First-principles data

When Sr(IO3)2 (Fdd2) is calculated with r2SCAN+rVV10, the D_calc is 4.83 g/cc, the E_hull (compound itself excluded from the hull) is 32 meV per atom and the E_coh is 3.61 eV per atom. In the lab, Sr(IO3)2 (P-1) shows a density of 5.045 g/cm³ (288 K).

We ran r²SCAN on orthorhombic CsAc2CuSe3S (Cmcm, no. 63) and found that its D_calc is 5.97 g/cc, its E_hull (compound itself excluded from the hull) is 21 meV per atom and its E_coh is 4.62 eV per atom.

When tetragonal SrPtN (P4/mmm, no. 123) is calculated with rev-vdW-DF2, the D_calc is 8.70 g/cc and the total density of states (TDOS) at EF is 0.336 per eV per atom.

When cubic Li2ICl (Fd-3m, no. 227) is calculated with r2SCAN+rVV10, the D_calc is 3.39 g/cc, the E_hull (compound itself excluded from the hull) is 60 meV per atom and the E_coh is 3.19 eV per atom.

We ran r²SCAN on orthorhombic MgNiB (Pnma, no. 62) and found that its D_calc is 4.70 g/cc, its E_hull (compound itself excluded from the hull) is 146 meV per atom, its E_coh is 4.33 eV per atom and its total density of states (TDOS) at EF is 0.33 per eV per atom.

When rhombohedral BeB2N2 (R-3m, no. 166) is calculated with r²SCAN, the D_calc is 2.76 g/cc, the E_coh is 5.67 eV per atom and the total density of states (TDOS) at EF is 0.092 per eV per atom.

When tetragonal Sc2WO6 (P42/mnm, no. 136) is calculated with r²SCAN, the D_calc is 5.82 g/cc and the E_coh is 6.87 eV per atom.

We ran GGA-PBE on NaLiW2N2F8 (P-4m2) and found that its D_calc is 4.27 g/cc, its E_hull (compound itself excluded from the hull) is 16 meV per atom and its E_coh is 5.05 eV per atom.

We ran r²SCAN on trigonal NaBe2P2 (P-3m1, no. 164) and found that its D_calc is 2.19 g/cc, its E_hull (compound itself excluded from the hull) is 92 meV per atom, its E_coh is 3.50 eV per atom and its total density of states (TDOS) at EF is 0.27 per eV per atom.

We ran r²SCAN on tetragonal Sc2MgFe (P4/mmm, no. 123) and found that its D_calc is 3.51 g/cc, its E_hull (compound itself excluded from the hull) is 48 meV per atom, its E_coh is 3.64 eV per atom and its total density of states (TDOS) at EF is 0.77 per eV per atom.

We ran r²SCAN on hexagonal AcTe (P63/mmc, no. 194) and found that its D_calc is 7.73 g/cc, its E_hull (compound itself excluded from the hull) is 24 meV per atom, its E_coh is 4.63 eV per atom and its total density of states (TDOS) at EF is 0.39 per eV per atom.

We ran r²SCAN on orthorhombic KThP3O10 (P212121, no. 19) and found that its D_calc is 4.10 g/cc, its E_hull (compound itself excluded from the hull) is -7 meV per atom and its E_coh is 5.85 eV per atom.